amorphous Al2O3 with fluorine, reconstructed, one impact of a neutral 50 eV Ar atom, incident normally, aim point 0.1 Å from the uppermost atom, F, path passing F 1.3 Å above the top at 0.07 Å and Al at the top at 0.98 Å, slab at 0 K, depth is distance below the host's highest atom, negative above it / r2SCAN molecular dynamics (remark: one trajectory, not a mean; a learned potential made the glass) / projectile kinetic energy at 38.6 fs: 2.76 eV / projectile kinetic energy at 56.5 fs: 1.98 eV / projectile kinetic energy at 107.3 fs: 1.14 eV / projectile kinetic energy at 198 fs: 1.02 eV / projectile kinetic energy at 278.7 fs: 1.15 eV / projectile kinetic energy at 332.7 fs: 1.10 eV
unterminated amorphous InGaZnO4, one impact of a neutral 15 eV Ar atom, impact along the surface normal, aimed at 0.1 Å from the centre of the broadest gap between the top-lying atoms, b = 1.13 Å relative to O 1.8 Å below the top and b = 1.83 Å relative to Zn 2.4 Å below the top, slab at 0 K / r2SCAN molecular dynamics (remark: not checked against measurements; the total energy wasn't well conserved; one trajectory, not a mean; a learned potential made the glass) / final kinetic energy of the scattered Ar atom: 1.72 eV / scattered Ar energy normalized to its incident energy: 11.4 %